Calculations on gaseous Rh(acac)(CO) (name: (acetylacetonato)(carbonyl)rhodium) with B2GP-PLYP-D3(BJ)//ωB97X-D3(BJ) (remark: not checked against measurements) yield a vertical ionization energy of 7.82 eV, an adiabatic ionization energy of 7.68 eV, a vertical electron affinity of 1.34 eV, an adiabatic electron affinity of 1.78 eV and an anion vertical detachment energy of 2.56 eV.
With CCSD(T)//ωB97X-D3(BJ), we obtain for gaseous CH2=CMeCOOMe (name: methyl methacrylate) a vertical ionization energy of 10.18 eV and an adiabatic ionization energy of 9.62 eV.
Calculations on gaseous Ti(C5Me5)(OMe)3 (name: trimethoxo(pentamethylcyclopentadienyl)titanium) with ωB97M-V//ωB97X-D3(BJ) (remark: not checked against measurements) yield a vertical ionization energy of 7.76 eV, an adiabatic ionization energy of 7.06 eV, an adiabatic electron affinity of 0.57 eV and an anion vertical detachment energy of 1.11 eV.
Calculations on gaseous MnF2 (name: manganese difluoride) with CCSD(T)//ωB97X-D3(BJ) (remark: not checked against measurements) yield a vertical ionization energy of 11.90 eV and an adiabatic ionization energy of 11.34 eV.